Simulation summary

| Crystal | Space group | System | Functional | Remark | Result |
|---|---|---|---|---|---|
| ordered MoSSe0.5Te0.5 | No. 156 | antimony-for-molybdenum substitution (SbMo) (site 4 of 4), 1/12 substitution | LDA | - | substitution energy E_sub 4.16 eV |
| SnSi5Ge3C3 | No. 6 | - | LDA | doubtful: it includes the strain energy of another functional's geometry | ΔE_mix vs. Pm SnSi5Ge6 and Pm SnSi5C6 263.3 meV atom⁻¹ |
| Li2CdSiO4 | No. 25 | - | PBEsol | - | calculated Eg 1.65 eV |
| ordered Sc0.6Al0.2In0.2N | No. 8 | - | SevenNet-0 (machine-learned potential) | - | atomic volume 11.2 A^3/atom |
| MgSn5O6 | No. 8 | - | HSE03 | - | calculated Eg^dir 1.722 eV |
| ordered Cd0.2Zn0.8S | No. 160 | nitrogen-for-sulfur substitution (NS) (site 2 of 5), dopant: N, 6.67% | PBE | - | unit-cell edge length a 3.858 Å; lattice parameter c 47.92 Å; avg. dopant–NN distance (4 neighbors) 1.995 Å; change in cell volume per atom -3.417 % |
| MoOS | No. 129 | nanosheet, 1L nanosheet | PBE | doubtful: it includes the strain energy of another functional's geometry | E_f -0.82 eV per atom |
| ordered Mg0.5Zn0.5O | - | (001) surface slab, ≈11-Å-thick layer | WC | - | VBM depth below vacuum 4.53 eV |